Calculated properties

According to r²SCAN+rVV10, Sc2TaS5 in P-1 has an enthalpy of formation of -1.75 eV per atom.
According to HSE, orthorhombic TiAlLiO4 in Imma has a calculated direct band gap of 4.34 eV.
At the r²SCAN+rVV10 level, CoGeMoSe6 in P1 shows an enthalpy of formation of -0.41 eV per atom.
At the r²SCAN level, orthorhombic V3SrNSe4 in Pmma shows a volume of 20.3 Å³ per atom.